* BeCu2Cl4 in I-42m, at 8 GPa: DFT-PBEsol lowest optical phonon at the zone centre (negative if imaginary) 58.69 cm⁻¹
* rhombohedral bismuth selenide, +2.4% strain applied along the [11-20] axis: rVV10 lowest optical phonon at the zone centre (negative if imaginary) 38.59 cm⁻¹